Calculated properties

compound & symmetry & functional & remark & result \\
\hline
CdI₂Mg₃N₂ & Cmm2 & PW91 & doubtful & directional harmonic mean hole mass ⟨1/m_h*⟩⁻¹ 0.718 m₀ \\
KO₆ScZr₂ & Amm2 & r²SCAN & - & electron effective mass m* 1.60 m₀ \\
Al₂AsBi & P4̄m2 & SevenNet-0+D3(BJ) (machine-learned potential) & without LO-TO splitting & highest-frequency Γ mode without LO–TO splitting 305 1/cm \\
CrKSe₂ & R3̄m & GGA-PBE & - & maximum site-projected spin moment 3.036 μB \\